Calculated properties

With PW91, we obtain for Hf<sub>2</sub>Ti<sub>2</sub>AlN<sub>3</sub> (space group P-3m1, No. 164) ((0001)-plane biaxial strain: -0.75%) a calculated bandgap of 0.00 eV.
Calculations on ilmenite-type manganese(II) titanate with RPBE yield a calculated bandgap of 1.48 eV.
With GGA-PBEsol, we obtain for ZrW<sub>2</sub>NbC<sub>4</sub> (space group Pmm2, No. 25) (under an applied pressure of 5 GPa) a calculated bandgap of 0.00 eV.
Calculations on CuPt-ordered In<sub>2</sub>PAs (space group R3m, No. 160) with r2SCAN+D3(BJ) yield a calculated bandgap of 0.46 eV.
Calculations on ScIn2N3 (space group Cmc21) (+1% uniaxial strain along [001], other dimensions held) with DFT-LDA yield a calculated bandgap of 1.49 eV.
With r²SCAN, we obtain for TiVO<sub>4</sub> (space group I4<sub>1</sub>md, No. 109) a calculated bandgap of 0.00 eV.
Calculations on TiO2 (space group P3221) (+2.4% biaxial strain in the (11-20) plane) with GFN1-xTB (tight binding) yield a calculated bandgap of 3.05 eV. Experiment gives unstrained TiO2 (tetragonal) a band gap of 3.1 eV.
Calculations on In<sub>3</sub>Ga<sub>3</sub>Al<sub>2</sub>As<sub>8</sub> (space group P3m1, No. 156) (ε<sub>biax</sub> = +2.4% in the (0001) plane, all other strains zero) with GGA-PBE yield a calculated bandgap of 0.00 eV.
With GW (G0W0@PBEsol), we obtain for YAlO<sub>3</sub> (yttrium orthoaluminate) (space group R-3c, No. 167) a calculated bandgap of 7.24 eV.
With HSE06@PBE, we obtain for AlGa2P3 (space group P3m1) (on the lattice of AlGa2As3) a calculated bandgap of 1.91 eV.
Calculations on HfSn<sub>3</sub>S<sub>3</sub>Se<sub>5</sub> (space group Pm, No. 6) (ε<sub>biax</sub> = -2.25% in the (001) plane, all other strains zero) with PBE+D3(BJ) yield a calculated bandgap of 0.00 eV.
Calculations on Al3P2As (space group Imm2) with PBE+D3(BJ) yield a calculated bandgap of 1.46 eV.